Mg2HfZrPt4 (space group P4/mmm) / PET-MAD-S 1.6 (machine-learned potential) / bulk elastic modulus 143 GPa
ZnCdGeSe₄ (space group I-4) / r2SCAN+D3(BJ)-ATM (remark: doubtful: it includes the strain energy of another functional's geometry) / ΔE_f -0.6 eV per atom
Ti₃Co₂Cu₃ (space group P-62m) / LDA (remark: doubtful: it includes the strain energy of another functional's geometry) / ΔE_f -0.2 eV per atom
WAl₃ (space group Pm-3m), cell parameters taken from TiAl₃ / HSE06 (remark: doubtful: the k-mesh, or the interpolation on it, may be too coarse) / DOS near E_F (about ±0.2 eV) 0.648 states/eV per atom / mean Fermi speed 4.549 10⁵ m/s
CuPb₂As₃ (space group Cc) / r2SCAN / min. optical phonon freq. at Γ (imag. as negative) 35.22 cm^-1
MnFeSe₂ (space group P-4m2) / LDA / min. optical phonon freq. at Γ (imag. as negative) 79.50 cm^-1
MgZn₅S₂Se₄ (space group Cm), under uniaxial strain of -0.5% in the [001] direction / r2SCAN / low-frequency dielectric constant 9
MgZn2S3 (space group P3m1) / PBEsol / theoretical band gap 2.3 eV